DFT results

Q: What does mBEEF give for a neutral W_Se center (site 6 of 6) in a sheet of Pd1 Se6 W1 Zr1 (27-atom cell, from the pure elements) (remark: doubtful: it includes the strain energy of another functional's geometry)?
A: The defect formation energy is 3.9 eV.

Q: What does SOGGA give for a Ca1 Pb1(110) slab (space group No. 123) (5.0 Å film) (remark: doubtful: it includes the strain energy of another functional's geometry)?
A: The surface energy σ is 0.6 J m-2.

Task: estimate the HSE result for a Cr1 Ni5(10-10) slab (space group No. 189) (14.7 Å film).
Answer: theoretical band gap E_g 0.0 eV

Task: estimate the GGA-PBEsol result for Au1 Ge1 Sr1 Zn2 (space group No. 42).
Answer: lattice parameter a 6.028 Å, b 6.061 Å, unit cell dimension c 10.96 Å, density 8.098 g cm⁻³, mean nearest-neighbour distance 2.702 Å and mean Sr–neighbor distance (16 nearest neighbors) 3.379 Å

Task: estimate the GGA-PBEsol result for a neutral V_Ir center in Al1 Co1 Ir1 Ti1 (space group No. 99) (32-atom cell).
Answer: DOS within ~0.4 eV of E_F 0.601 states/eV per atom

Q: What does LDA give for a nanosheet of S6 Se4 Sn3 Ti2 (space group No. 12) (2 layers)?
A: The DOS within ~0.2 eV of E_F is 0.179 states/eV per atom.

Q: What does PET-OMAD-S (machine-learned potential) give for a P_As center in As1 Sb4 Te7 (space group No. 164) (1 in 4) (remark: doubtful: it includes the strain energy of another functional's geometry)?
A: The substitution energy E_sub is 0.5 eV.

Task: estimate the rVV10 result for a neutral S vacancy (site 2 of 4) in AgPS4 (space group P-1) (36-atom cell) (remark: doubtful: the moment doesn't fit the electron count, so bands are partly filled on this k-mesh).
Answer: M_tot per cell 0.992 μ_B and largest local spin magnetic moment μ_spin 0.112 μ_B